{"formula": "a-HfO2 with an OH site density of 6.7 sites/nm²", "case": "bis(ethylbenzene)molybdenum adsorbed, 1.19 nm² surface unit cell", "xc": "transition-state theory on ωB97M-V//r2SCAN+rVV10", "remark": "not checked against measurements; crowded by its periodic images; one patch of a glass that a learned potential made", "Arrhenius activation energy Ea,des for desorption of the intact molecule, T = 250 °C [eV]": 1.42, "decadic logarithm of the molecular desorption rate constant in s⁻¹ at 150 °C": 0.9, "decadic logarithm of the molecular desorption rate constant in s⁻¹ at 250 °C": 4.1, "decadic logarithm of the molecular desorption rate constant in s⁻¹ at 350 °C": 6.3, "decadic logarithm of the molecular desorption rate constant in s⁻¹ at 450 °C": 7.9}
{"formula": "clean TiN(100) surface", "case": "reaction [C6H6N]* + Ru(chd)(CO)3 → [C6H6N]Ru(chd)(CO)2* + CO (Ru(chd)(CO)3 = tricarbonyl(1,3-cyclohexadiene)ruthenium) at a full inhibitor layer of aniline (bound by aniline → C6H6N* + ½ H2; 4.5 per nm²), less one molecule per cell,, 1.78 nm² surface unit cell, gas-phase pressure of 10 Pa", "xc": "transition-state theory on rev-vdW-DF2//r2SCAN+rVV10", "remark": "not checked against measurements; a spectator ligand has slipped on or left its metal; an unconfirmed saddle; with estimated vibrations", "log10 of the rate constant from the adsorbed state in s⁻¹ at 250 °C": -11.5}
{"formula": "clean (110) surface of tungsten", "case": "reaction HfCl4 → HfCl3* + Cl* at a full inhibitor layer of benzoic acid (bound by PhCOOH → C7H5O2* + ½ H2; 2.0 per nm²), less one molecule per cell,, 1.48 nm² surface unit cell", "xc": "r2SCAN+rVV10", "remark": "not checked against measurements", "ΔE‡ relative to the separated reactants [eV]": -3.10, "activation barrier from the adsorbed state [eV]": 0.44, "increase in TS energy caused by the inhibitor, relative to the uninhibited surface, each at its best site [eV]": -0.08, "ΔEr for forming the adsorbed products from the non-interacting reactants [eV]": -3.14}
{"formula": "a-SiO2 with an OH site density of 4.1 sites/nm²", "case": "reaction OH* + Si(OH)(OtBu)3 → C12H27O4Si* + H2O (Si(OH)(OtBu)3 = tris(tert-butoxy)(hydroxy)silane) at a full inhibitor layer of (dimethylamino)trimethylsilane (bound by SiMe3(NMe2) + H* → SiC3H9* + C2H7N; 2.8 per nm²), 1.45 nm² surface unit cell", "xc": "r2SCAN+rVV10", "remark": "one patch of a glass that a learned potential made; the slab has a lower form", "shorter active H-O distance in the transition state [angstrom]": 1.04, "max of the two reacting H-O distances at the TS [angstrom]": 1.47, "shorter active Si-O distance in the transition state [angstrom]": 1.78, "max of the two reacting Si-O distances at the TS [angstrom]": 2.02}